Simulation summary

With RPBE//rev-vdW-DF2, we obtain for SiF3N(CH3)2* → N(CH3)2* + SiF3* on Si-terminated TaSi2(10-12) (remark: not checked against measurements) a Δ_rE for separately adsorbed species of -0.44 eV. Calculations on an O atom (neighbours Ga at 1.90 Å (which has 4 O), Ga at 1.92 Å (4 O), Zn at 2.02 Å (4 O), Zn at 2.23 Å (5 O); 2.69 Å from the defect) at an O vacancy holding one H (charge +1; as H on metal; the missing O was bonded to 2 Ga and 1 Zn; nearest metals Ga at 1.8 Å, Zn at 2.2 Å, Ga at 2.8 Å, Ga at 3.1 Å and Ga at 3.3 Å) in amorphous Ga-Zn oxide (Ga:Zn = 2:1) with HSE06 on r2SCAN geometries (remark: such values missed their lab check; a learned potential made the glass) yield an electric quadrupole coupling constant C_Q of the O-17 nucleus of 2.53 MHz and an electric field gradient asymmetry parameter of 0.50. With LAK + a wind-force scattering model, we obtain for the vacancy-mediated Ni self-diffusion jump in Ni2Si [No. 62] (Ni(4c) → Ni(4c), d = 2.61 Å, jump vector (0.37, 0, 0.27) in units of a, b, c, nearest neighbor Si at 2.32 Å from the initial site and 2.29 Å from the final site) (remark: the same calculation in r2SCAN missed its lab check; its sign is often wrong in transition metals) an electron-wind parameter K = ρZ_wind for I ∥ jump vector, counted negative when the wind drives the atom along the electron flow of -77 micro-ohm cm. With DFT (r2SCAN), we obtain for an O atom (bonded to 2 In and 2 Ga; 2.96 Å from the defect) at interstitial H (charge -1; as a hydroxyl; nearest metals Ga at 2.5 Å, In at 2.7 Å, In at 3.0 Å, In at 3.0 Å and In at 3.3 Å) in amorphous In-Ga-Zn-O (In:Ga:Zn = 3:1:1) (remark: not checked against measurements; a learned potential made the glass; it may ionize in a larger cell; metals trap two of the electrons, and in HSE06 such forms are almost never as stable as charge +1; includes a lasting rearrangement of the glass; without the cell's charged background, about 0.2 eV higher per unit of positive charge; with the core hole its sign may differ) an initial-state O 1s core-level binding energy shift relative to the O average in the defect-free film of 0.18 eV and an O 1s BE shift (initial state only, same atom, defective minus pristine) of 0.07 eV.